Simulation summary

compound & system & theory & remark & result \\
\hline
the gas-phase protolysis Hf(OH)3F + H2O → Hf(OH)4 + HF & - & transition-state theory with Eckart tunneling on PBE0-D3(BJ)//ωB97X-D3(BJ) & the same calculation in ωB97M-V missed its lab check on rates & common logarithm of the high-pressure limiting rate coefficient in cm³ molecule⁻¹ s⁻¹ at 100 °C -16.8; common logarithm of the high-pressure limiting rate coefficient in cm³ molecule⁻¹ s⁻¹ at 200 °C -15.3; common logarithm of the high-pressure limiting rate coefficient in cm³ molecule⁻¹ s⁻¹ at 300 °C -14.5; common logarithm of the high-pressure limiting rate coefficient in cm³ molecule⁻¹ s⁻¹ at 400 °C -14.2 \\
protolytic elimination of C$_{2}$H$_{6}$ from Al(C$_{2}$H$_{5}$)$_{2}$(CH$_{3}$O) + CH$_{3}$OH to form Al(C$_{2}$H$_{5}$)(CH$_{3}$O)$_{2}$ in the gas phase & - & transition-state theory with Eckart tunneling on r2SCAN-D4//ωB97X-D3(BJ) & the same calculation in ωB97M-V missed its lab check on rates; overstated, as the saddle lies below the reactants & common logarithm of the high-pressure limiting rate coefficient in cm³ molecule⁻¹ s⁻¹ at 100 °C -10.3; common logarithm of the high-pressure limiting rate coefficient in cm³ molecule⁻¹ s⁻¹ at 200 °C -11.2; common logarithm of the high-pressure limiting rate coefficient in cm³ molecule⁻¹ s⁻¹ at 300 °C -11.8; common logarithm of the high-pressure limiting rate coefficient in cm³ molecule⁻¹ s⁻¹ at 400 °C -12.2 \\
the gas-phase silylation Ni(dmap)2 + SiH2Cl2 → Ni(SiHCl2)(dmap) + Hdmap & Hdmap: 1-dimethylamino-2-propanol, dmap: 1-dimethylamino-2-propoxide & transition-state theory with Eckart tunneling on PW6B95-D3(BJ)//ωB97X-D3(BJ) (ωB97X-V for some structures) & not checked against measurements; needs a change of spin, so may be far slower; another path, which needs no crossing of spins, may set the rate & log10 k (k in cm³ molecule⁻¹ s⁻¹, 100 °C, triplet path, high-pressure limit) -22.2; log10 k (k in cm³ molecule⁻¹ s⁻¹, 200 °C, triplet path, high-pressure limit) -20.1; log10 k (k in cm³ molecule⁻¹ s⁻¹, 300 °C, triplet path, high-pressure limit) -19.2; log10 k (k in cm³ molecule⁻¹ s⁻¹, 400 °C, triplet path, high-pressure limit) -18.5 \\
protolytic elimination of H$_{2}$ from SiH(CH$_{3}$)$_{3}$ + HBr to form SiBr(CH$_{3}$)$_{3}$ in the gas phase & - & transition-state theory with Eckart tunneling on ωB97M-V//ωB97X-D3(BJ) & this method missed its lab check on rates & common logarithm of the high-pressure limiting rate coefficient in cm³ molecule⁻¹ s⁻¹ at 100 °C -29.8; common logarithm of the high-pressure limiting rate coefficient in cm³ molecule⁻¹ s⁻¹ at 200 °C -26.2; common logarithm of the high-pressure limiting rate coefficient in cm³ molecule⁻¹ s⁻¹ at 300 °C -23.8; common logarithm of the high-pressure limiting rate coefficient in cm³ molecule⁻¹ s⁻¹ at 400 °C -22.1 \\